1. CuZr4Ge(0 0 1) surface [I422]: DFT-r2SCAN surface energy per unit area 1.8 J/m2
2. Sn3Ti2O10(1 1 0) surface [Cmm2]: DFT-r2SCAN surface energy per unit area 1.2 J/m2
3. Sc4SbS3(10-12) surface [P63/mmc]: DFT-r2SCAN surface energy per unit area 0.9 J/m2
4. SnPd5P(1 1 1) surface [P4/mmm]: DFT-r2SCAN surface energy per unit area 1.3 J/m2
5. ZnGeTeO6(11-20) surface [P-31c]: DFT-r2SCAN surface energy per unit area 1.0 J/m2
6. wurtzite-derived CdGeN2(2 1 0) surface: DFT-r2SCAN surface energy per unit area 1.6 J/m2
7. Zr5N2(3 1 1) surface [C2/c]: DFT-r2SCAN surface energy per unit area 2.1 J/m2
8. HgAg2SiSe3S(0 0 1) surface [Cm]: r2SCAN+rVV10 surface energy per unit area 0.4 J/m2
9. OsTh3Te2(1 3 1) surface [C2/m]: r2SCAN+rVV10 surface energy per unit area 1.0 J/m2
10. La5B2N6(3 1 0) surface [C2/m]: DFT-r2SCAN surface energy per unit area 1.1 J/m2
11. ThBa6O8(1 1 1) surface [Fm-3m]: DFT-r2SCAN surface energy per unit area 0.7 J/m2
12. SrCsH3(3 1 0) surface [Pm-3m]: r2SCAN+rVV10 surface energy per unit area 0.5 J/m2
13. Pd5B(1 1 0) surface [P21/c]: DFT-r2SCAN surface energy per unit area 1.6 J/m2
14. Ga2Al4O9 [P-3c1], (01-12) surface: DFT-r2SCAN surface energy per unit area 1.8 J/m2
15. ZnTm3N(1 0 1) surface [Pnma]: DFT-r2SCAN surface energy per unit area 1.4 J/m2
16. Au2GeO3 [P212121], (010) surface: DFT-r2SCAN (remark: perhaps lowered by a distortion) surface energy per unit area 0.6 J/m2